Simulation summary

ScVO4 [Cmcm], substitutional Si on the vanadium site; r2SCAN with HSE06 band edges (remark: further charges may be stable); (0/-) charge transition level above the VBM: 1.39 eV; (0/-) charge transition level below the CBM: 3.24 eV
Ba2LaTaO6 [P21/c], (001) surface, ending in 2 O over LaTa and, on the other side, ending in O over 2 Ba; DFT (r2SCAN); mean surface energy γ: 0.93 J m⁻²; energy of filled surface states above the top of the valence band: 0.52 eV; half the trace of the mean surface stress tensor (tensile positive): 1.4 N/m